[PET-OMAD-S (machine-learned potential)] Sn4PbTe5 (I4/m): Voigt–Reuss–Hill shear modulus = 22.17 GPa, modulus of elasticity (Hill average) = 57.05 GPa, Voigt-Reuss-Hill Poisson ratio ν_VRH = 0.286, aggregate compressional wave velocity V_P = 3.262 km/s, polycrystalline transverse sound velocity = 1.784 km/s, θ_D from elastic constants = 187.6 K
[GGA-PBEsol] Li10SiP2Se12 (No. 105): volume = 21.6 Å3/atom